Calculated properties

| compound | space group | method | remark | result |
|---|---|---|---|---|
| triclinic C₃₀H₃₄Co₂N₄O₈ | P1̄ | HSE06 hybrid DFT | - | calculated layer band gap 3.94 eV |
| Ho(OH)2Cl | P21/m | HSE06 hybrid DFT | 4f levels left out | calculated layer band gap 5.83 eV |
| MoTe2 | P-6m2 | r²SCAN+rVV10 | - | calculated layer band gap 1.18 eV; calculated layer band gap with spin-orbit coupling 1.04 eV |
| monoclinic TiTaF (titanium tantalum fluoride) | Cm | r²SCAN+rVV10 | - | calculated layer band gap 0.00 eV |
| monoclinic CrBrCl₂ | C2/m | HSE06 hybrid DFT | - | calculated layer band gap 3.62 eV |
| triclinic BaAg₂MnBr₈ (barium silver manganese bromide) | P1̄ | HSE06 hybrid DFT | - | calculated layer band gap 1.17 eV |
| trigonal GeSi₂H | P3̄m1 | HSE06 hybrid DFT | - | calculated layer band gap 1.27 eV |
| PtSeS | C2/m | HSE06 hybrid DFT | - | calculated layer band gap 2.10 eV |
| monoclinic MnS₆F₂ | C2/m | HSE06 hybrid DFT | - | calculated layer band gap 2.80 eV |
| VWTe4 | Cm | r²SCAN+rVV10 | - | calculated layer band gap 0.00 eV |
| Pb4La2O7 | P-1 | r²SCAN+rVV10 | - | calculated layer band gap 3.03 eV; calculated layer band gap with spin-orbit coupling 2.87 eV |
| PtSnF6 | C2/m | HSE06 hybrid DFT | - | calculated layer band gap 3.76 eV |
| trigonal Nb₃SeBr₄Cl₃ | P3m1 | HSE06 hybrid DFT | - | calculated layer band gap 1.74 eV |
| triclinic NbS₂F₂ | P1̄ | HSE06 hybrid DFT | - | calculated layer band gap 2.77 eV |
| triclinic H₅As₃O₁₀ | P1̄ | HSE06 hybrid DFT | - | calculated layer band gap 5.80 eV |
| monoclinic CdOH | C2/m | HSE06 hybrid DFT | - | calculated layer band gap 2.01 eV |